First-principles data

- Hf1 Mo2 N3 (space group P6$_{3}$22): hybrid DFT (HSE06) (remark: doubtful: it includes the strain energy of another functional's geometry) heat of formation -0.74 eV atom⁻¹
- N7 Nb3 Ta4 (space group P$\bar{6}$m2): N12 B$_{0}$ 355 GPa
- NbAu2 (space group P6/mmm), Sn substituting for Nb, 1 in 9: DFT (r2SCAN) electronic DOS in a window of about ±0.4 eV centered on the Fermi energy 0.452 states/eV per atom
- Ge1 Nb1 Pt1(010) surface (space group Pnma), d$_{slab}$ = 5.9 Å: DFT-PBEsol surface energy 2.17 J m-2
- Ba2 Hf1 Se4 (space group P2$_{1}$/m): hybrid DFT (HSE06) computed VBM–CBM gap 3.00 eV
- HfIn2 (space group P4/mmm), neutral C interstitial, 24-atom cell: r2SCAN-L electronic DOS in a window of about ±0.4 eV centered on the Fermi energy 0.598 states/eV per atom
- Ge2 Si1 Ti3 (space group P6$_{3}$/mmc), Mn dopant on a Ti site (next to 6 Ge), 1 of 18 replaced: DFT-PBEsol ΔE$_{sub}$ 1.84 eV
- Co1 Ga4 Ni3 Y2 (space group P$\bar{4}$m2), neutral vacant Ga site (site 1 of 3), relative to the pure elements, supercell of 30 atoms: PET-OMat-S (machine-learned potential) E$_{f}$ 1.49 eV
- Ti6NO (space group R-3): HISS electronic DOS in a window of about ±0.4 eV centered on the Fermi energy 0.327 states/eV per atom
- Pt2 Sn5 (space group R$\bar{3}$m): PET-MAD-S 1.6 (machine-learned potential) heat of formation -0.31 eV atom⁻¹
- Al3 La1 Pt2 (space group P6/mmm), neutral vacant Pt site, relative to the pure elements, supercell of 36 atoms: rev-vdW-DF2 (remark: doubtful: it includes the strain energy of another functional's geometry) E$_{f}$ 2.10 eV
- Co1 Cu3 Ti4(100) surface (space group I4mm), d$_{slab}$ = 8.6 Å: DFT (r2SCAN) E$_{vac}$ − E$_{F}$ 4.24 eV
- Co5 Cu1 Ti4(101) surface (space group P4/mmm), d$_{slab}$ = 8.7 Å: DFT-PBEsol surface energy 2.74 J m-2
- delafossite CuGaO2 (space group R-3m), Rh substituting for Cu, 14.3% Rh: ωB97X computed HOMO-LUMO energy gap ΔE$_{HL}$ 5.941 eV, net spin magnetic moment per cell 0.000 μB, highest spin moment of any atom 0.000 μB
- Cr1 Fe2 V1(110) surface (space group F$\bar{4}$3m), d$_{slab}$ = 4.0 Å: DFT-PBEsol mean nearest-neighbour distance 2.241 Å, vertical distance between the film's topmost and bottommost nuclei 2.022 Å, shortest interatomic distance d$_{min}$ 2.167 Å
- Ca3Au2AgIn3 (space group P-62m), (10-10) surface, 20.5 Å film: r2SCAN+SOC (remark: doubtful: it includes the strain energy of another functional's geometry) surface energy 0.94 J m-2
- BaCaCdSb2 (space group Cmc21), (100) surface, 4.7 Å film: DFT-PBEsol electron affinity χ 3.13 eV
- C1 Cr2 Zn1(11$\bar{2}$0) surface (space group R$\bar{3}$m), d$_{slab}$ = 7.0 Å: DFT-PBEsol surface energy 2.75 J m-2
- Pd (space group Fm$\bar{3}$m): HISS electronic DOS in a window of about ±0.4 eV centered on the Fermi energy 1.336 states/eV per atom
- Cl6 La1 Na3 (space group R$\bar{3}$), neutral vacant Na site (site 1 of 2), cell size N$_{atoms}$ = 30: DFT (r2SCAN) mean radial shift ⟨Δr⟩ of the defect's first neighbours (negative if inward) 0.080 Å, max. displacement of host atoms 0.081 Å
- In1 Se4 Sn2(110) surface (space group I$\bar{4}$2d), d$_{slab}$ = 3.5 Å: DFT (r2SCAN) surface energy 0.42 J m-2
- Bi1 Li4 Sb3 Sr4 (space group I4mm): PET-MAD-S 1.6 (machine-learned potential) heat of formation -1.11 eV atom⁻¹
- Ti3GaN (space group P4/mbm), (100) surface, 14.1 Å film: DFT-PBEsol surface energy 2.32 J m-2
- Hf2 S5 Se1 Sn1 (space group Cm): B1WC computed VBM–CBM gap 1.57 eV
- Ni2 Sn1 Zr2(100) surface (space group P4$_{2}$/mnm), d$_{slab}$ = 7.0 Å: HSEsol E$_{vac}$ − E$_{F}$ 3.67 eV
- Cu1 Ga2 Pd4 Sc1 (space group P4/mmm), neutral vacant Cu site, relative to the pure elements, supercell of 32 atoms: DFT-PBEsol E$_{f}$ 0.75 eV
- Hf1 In2 O7 Si1 (space group Cm), Ge dopant on an In site, 1 of 6 replaced: r2SCAN+rVV10 ΔE$_{sub}$ 2.15 eV
- C2 Mg1 S1 Sc4(11$\bar{2}$0) surface (space group P$\bar{6}$m2), d$_{slab}$ = 6.7 Å: r2SCAN+D3(BJ) surface energy 1.71 J m-2
- Ga8 Ni6 Zn1(0001) surface (space group R$\bar{3}$), d$_{slab}$ = 9.7 Å: DFT (r2SCAN) electronic DOS in a window of about ±0.2 eV centered on the Fermi energy 0.299 states/eV per atom
- Ge1 Rh1 Ru1 Ta1 (space group I$\bar{4}$m2): HSE12s+SOC electronic DOS in a window of about ±0.2 eV centered on the Fermi energy 0.101 states/eV per atom
- Ga1 Pt2 Si1 (space group P2$_{1}$/m), neutral vacant Si site, cell size N$_{atoms}$ = 32: hybrid DFT (HSE06) electronic DOS in a window of about ±0.4 eV centered on the Fermi energy 0.231 states/eV per atom
- Br3 Fr1 Mn1(10$\bar{1}$0) surface (space group P6$_{3}$/mmc), d$_{slab}$ = 6.6 Å: DFT (r2SCAN) (remark: not the ground state) VBM depth below vacuum 5.02 eV